adsorbed CH3CH on θ-CuAl2(101) with mixed Al/Cu termination
functional: r²SCAN+rVV10//rev-vdW-DF2
remark: the same calculation in rev-vdW-DF2 missed its lab check
E_f (vs. CH4(g), H2(g)): 1.84 eV

hydrogen at an interstitial site near the junction of orthorhombic-phase HfO2(100) and amorphous SiO2, 6.4 Å into the amorphous SiO2 from interface 1, bonded to 1 O at charge +1, bonded to 1 Si at charge -1, Fermi level at the VBM of orthorhombic HfO2, against H2 molecules
functional: r²SCAN
remark: one site in one model; not checked against measurements
formation energy for a defect charge of +1: -1.59 eV

Rh(PF3)2 adsorbate on RhSi(011) in the MnP structure type (axis setting b < a < c), Si-terminated and precovered with 12.6 Si atoms per nm², 1.58 nm² of surface per periodic cell
functional: RPBE//rev-vdW-DF2
remark: the same calculation in rev-vdW-DF2 missed its lab check on clean surfaces; the search may have missed a lower arrangement of the layer
ΔEf [Rh(s), HF(g), PH3(g), H2(g) reference]: -3.95 eV
coverage-induced change in adsorption energy from the clean surface (positive if weaker): -0.04 eV

Zn on Hf's site near the interface of amorphous HfO2 on amorphous In3GaZn2O8, 5.4 Å into the amorphous HfO2 from interface 1, at a site bonded to 6 O, Fermi level at the VBM of amorphous In3GaZn2O8, against hcp Zn and hcp Hf
functional: HSE
remark: one site in one model; a hybrid's energy for a metal is a doubtful reference; not checked against measurements
formation energy for a defect charge of 0: 8.92 eV
formation energy for a defect charge of -1: 10.58 eV
formation energy for a defect charge of -2: 11.43 eV

hydrogen adatom on Al-terminated Al3Ti(110) bearing 17.1 preadsorbed Al atoms per square nanometre, 1.4 nm² of surface per periodic cell
functional: r²SCAN+rVV10//rev-vdW-DF2
remark: the same calculation in rev-vdW-DF2 missed its lab check on clean surfaces
formation energy E_f with respect to gaseous H2: -0.02 eV
coverage-induced change in adsorption energy from the clean surface (positive if weaker): 0.16 eV

cyclo-C(CH2CH3)CH2CH2CHCH adsorbed on the Al/Ru-terminated RuAl(110) surface
functional: optB88-vdW//rev-vdW-DF2
remark: the same calculation in rev-vdW-DF2 missed its lab check
E_f (vs. CH4(g), H2(g)): 4.79 eV

ScAl (space group Pm-3m), neutral Al-site vacancy, chemical potentials bounded by the elemental phases or spontaneous vacancy formation, competing compounds not considered
functional: r²SCAN
remark: not checked against measurements
E_f (Sc-rich): 0.45 eV
E_f (Al-rich): 1.44 eV

CH2CH2I on Br-precovered Mo(110) (5.3 Br/nm²), 1.12 nm² of surface per periodic cell
functional: rev-vdW-DF2
remark: this method missed its lab check on clean surfaces; the layer rearranges into a higher form than its reference, and a lower one may exist; an adsorbed state may be short-lived
formation energy referenced to gas-phase CH4, HI and H2: 1.04 eV
coverage-induced change in adsorption energy from the clean surface (positive if weaker): 0.18 eV

interstitial O near the interface of amorphous HfO2 on amorphous Al2O3, 0.9 Å into the amorphous Al2O3 from interface 2, bonded to 2 O at charge +2, bonded to 2 Al + 2 Hf at charge -2, Fermi level at the VBM of amorphous HfO2, against O2 molecules
functional: HSE
remark: one site in one model; includes a wider rearrangement of the stack; the defect moves or rebonds away from this site; not converged with the cell's size; not checked against measurements
formation energy for a defect charge of -1: 3.05 eV

a Si vacancy near the interface of Si3N4 on Si(111), 4.6 Å into the Si from interface 1, at a site bonded to 4 Si, Fermi level at the VBM of Si, against Si
functional: r²SCAN
remark: one site in one model; a nearby site is lower; a lower state of another sort isn't counted; not checked against measurements
formation energy for a defect charge of +2: 4.20 eV
formation energy for a defect charge of +1: 3.72 eV
formation energy for a defect charge of 0: 3.57 eV
formation energy for a defect charge of -1: 4.15 eV

Rh(CH3C(O)CHC(CH2)O)(C2H4)2* on Rh(100)
functional: RPBE//rev-vdW-DF2
remark: the same calculation in rev-vdW-DF2 missed its lab check; some starts fell apart, so it may be short-lived
ΔEf [Rh(s), CH4(g), H2O(g), H2(g) reference]: 11.22 eV

vacant O site near the interface of the HfO2/SiO2 stack on the (110) face of Si, 0.3 Å into the amorphous SiO2 from interface 2, the first interface of SiO2 with HfO2, at a site bonded to 1 Hf + 1 Si, Fermi level at the VBM of Si, against O2 molecules
functional: HISS
remark: one site in one model; includes a wider rearrangement of the stack; not converged with the cell's size; not checked against measurements
formation energy for a defect charge of +2: 2.83 eV

HfHF on the Hf/N-terminated (100) surface of HfN
functional: optB88-vdW//rev-vdW-DF2
remark: the same calculation in rev-vdW-DF2 missed its lab check
E_f relative to Hf(s) and HF(g): -2.30 eV

F at an interstitial site in amorphous Ga-Zn oxide (Ga:Zn = 5:1 at. ratio), at a site where it rests at charge -1 as a fluoride ion, with F bonded to Ga at 2.09 Å, Ga at 2.10 Å, Ga at 2.23 Å, Ga at 2.30 Å, Fermi level at the conduction band minimum, against ½F2
functional: DD-PBE0
remark: a learned potential made the glass; not checked against measurements; one site in one model
energy of formation for charge state -1: -4.14 eV

atomic H adsorbed on Ir(211) precovered with 2.2 hfac per nm², 1.82 nm² cell, hfac: hexafluoroacetylacetonate
functional: optB88-vdW//rev-vdW-DF2
remark: the same calculation in rev-vdW-DF2 missed its lab check on clean surfaces
formation energy E_f with respect to gaseous H2: -0.52 eV

interstitial O near the interface of amorphous ZrO2 on amorphous Al2O3, 4.9 Å into the amorphous Al2O3 from interface 1, bonded to 2 Al + 1 O at charge +2, bonded to 4 Al at charge -2, Fermi level at the VBM of amorphous ZrO2, against O2 molecules
functional: r²SCAN
remark: one site in one model; includes a wider rearrangement of the stack; not converged with the cell's size; not checked against measurements
formation energy for a defect charge of -1: 2.17 eV

CHC(O)O adsorbate on Pt(111)
functional: RPBE//rev-vdW-DF2
remark: the same calculation in rev-vdW-DF2 missed its lab check
formation energy referenced to gas-phase CH4, H2O and H2: 4.54 eV

V_In near the HfO2/In-terminated InAs(001) interface, 3.5 Å into the InAs from interface 2, the lower cation-terminated (001) face of InAs against HfO2, at a site bonded to 4 As, Fermi level at the VBM of InAs, against tetragonal In
functional: r²SCAN
remark: one site in one model; not converged with the cell's size; not checked against measurements
formation energy for a defect charge of -1: 3.07 eV

interstitial H near the interface of amorphous SiO2 on monolayer MoS2, 0.4 Å into the monolayer MoS2 from interface 1, bonded to 1 O at charge +1, bonded to 1 S at charge -1, Fermi level at the VBM of monolayer MoS2, against H2 molecules
functional: HISS
remark: one site in one model; not checked against measurements
formation energy for a defect charge of 0: 1.42 eV
formation energy for a defect charge of -1: 3.38 eV

O adatom on Ru(0001) precovered with 4.9 C2H5 per nm², 1.02 nm² of surface per periodic cell
functional: rev-vdW-DF2
remark: this method missed its lab check on clean surfaces; the layer has a lower arrangement that the search missed; the search may have missed a lower arrangement of the layer
E_f (vs. H2O(g), H2(g)): -0.70 eV
coverage-induced change in adsorption energy from the clean surface (positive if weaker): -0.07 eV

CN on Al/Co-terminated CoAl(110) with 6.6 preadsorbed Al(CH3) per nm², 0.91 nm² of surface per periodic cell
functional: optB88-vdW//rev-vdW-DF2
remark: the same calculation in rev-vdW-DF2 missed its lab check on clean surfaces; the program warned about an electronic state
formation energy referenced to gas-phase CH4, NH3 and H2: 2.29 eV
coverage-induced change in adsorption energy from the clean surface (positive if weaker): 0.70 eV

oxygen vacancy near the interface between HfO2 and Ga-terminated GaAs(001), 1.1 Å into the amorphous HfO2 from interface 2, the lower cation-terminated (001) face of GaAs against HfO2, at a site bonded to 1 Ga + 2 Hf, Fermi level at the VBM of GaAs, against O2 molecules
functional: r²SCAN
remark: one site in one model; not checked against measurements
formation energy for a defect charge of +1: 5.17 eV
formation energy for a defect charge of 0: 5.19 eV

extra carbon atom in an interstitial position near the SiO2/SiC(1-100) boundary (4H polytype), 0.6 Å into the amorphous SiO2 from interface 2, bonded to 1 C + 1 O at charge +2, bonded to 1 C + 2 Si at charge -2, Fermi level at the VBM of 4H-SiC, against graphite
functional: HSE
remark: one site in one model; not converged with the cell's size; not checked against measurements
formation energy for a defect charge of -2: 9.05 eV

N on O's site near the interface of amorphous Al2O3 on amorphous InGaZn4O7, 1.0 Å into the amorphous InGaZn4O7 from interface 1, at a site bonded to 1 Al + 2 Ga + 1 Zn, Fermi level at the VBM of amorphous InGaZn4O7, against N2 molecules and O2 molecules
functional: HSE
remark: one site in one model; includes a wider rearrangement of the stack; not checked against measurements
formation energy for a defect charge of +3: 0.69 eV
formation energy for a defect charge of +2: 1.63 eV
formation energy for a defect charge of +1: 3.17 eV

SiH2CH3 adsorbed on Si-terminated IrSi(011) (axes b < a < c) precovered with 8.9 Cl per nm², 1.57 nm² cell
functional: rev-vdW-DF2
remark: this method missed its lab check on clean surfaces
formation energy referenced to gas-phase CH4, SiH4 and H2: -0.88 eV
coverage-induced change in adsorption energy from the clean surface (positive if weaker): 0.46 eV

O at an interstitial site in amorphous In-Zn oxide (In:Zn = 1:1 at. ratio), at a site where it rests at charge 0 as a peroxide ion, with O bonded to Zn at 1.99 Å, In at 2.13 Å, Zn at 2.46 Å, and O bonded to Zn at 1.94 Å, In at 2.42 Å, Fermi level at the conduction band minimum, against ½O2
functional: HSE
remark: a learned potential made the glass; not checked against measurements, and a related check on crystals missed; one site in one model
energy of formation for charge state 0: 0.93 eV

O at an interstitial site in amorphous In-Ga-Zn oxide (In:Ga:Zn = 5:1:6 at. ratio), at a site where it rests at charge 0 as a peroxide ion, with O bonded to In at 2.17 Å, Zn at 2.21 Å, In at 2.55 Å, and O bonded to In at 2.13 Å, In at 2.38 Å, In at 2.41 Å, Fermi level at the conduction band minimum, against ½O2
functional: HSE
remark: a learned potential made the glass; not checked against measurements, and a related check on crystals missed; one site in one model
energy of formation for charge state -2: -0.98 eV

extra oxygen atom in an interstitial position near the Al2O3/SiC(0001) boundary (4H polytype), 5.2 Å into the amorphous Al2O3 from interface 2, the C face, (000-1), of 4H-SiC against Al2O3, bonded to 2 Al at charge 0, bonded to 3 Al at charge -2, Fermi level at the VBM of 4H-SiC, against O2 molecules
functional: HISS
remark: one site in one model; its depth differs with its charge; not checked against measurements
formation energy for a defect charge of -2: 1.40 eV

interstitial H near the interface of amorphous Al2O3 on amorphous Si3N4, 4.6 Å into the amorphous Al2O3 from interface 1, bonded to 1 O at charge +1, bonded to 1 Al at charge -1, Fermi level at the VBM of amorphous Si3N4, against H2 molecules
functional: HISS
remark: one site in one model; the H stays a proton, with its electrons on the stack's own atoms; not checked against measurements
formation energy for a defect charge of 0: 1.82 eV

N(CH3)2 on Si-precovered (11.8 nm⁻²), Si-terminated TaSi2(10-12), 1.53 nm² of surface per periodic cell
functional: optB88-vdW//rev-vdW-DF2
remark: the same calculation in rev-vdW-DF2 missed its lab check on clean surfaces
formation energy referenced to gas-phase CH4, NH3 and H2: 0.67 eV
coverage-induced change in adsorption energy from the clean surface (positive if weaker): 0.11 eV

F_O defect in a-Ga-Zn-O (Ga/Zn = 1/1), O site, d(Ga–O) = 1.85, 1.86, 1.87 Å in the defect-free cell, EF = E_CBM, chemical potentials from ½F2 and ½O2
functional: DD-PBE0
remark: a learned potential made the glass; not checked against measurements; one site in one model
energy of formation for charge state +1: 0.62 eV

O interstitial near the amorphous Al2O3/amorphous In3GaZn2O8 interface, 2.4 Å into the amorphous In3GaZn2O8 from interface 1, bonded to 2 Ga + 1 O at charge +2, bonded to 2 Ga + 1 Zn at charge -2, Fermi level at the VBM of amorphous In3GaZn2O8, against O2 molecules
functional: HISS
remark: one site in one model; not converged with the cell's size; its depth differs with its charge; not checked against measurements
formation energy for a defect charge of -2: 5.33 eV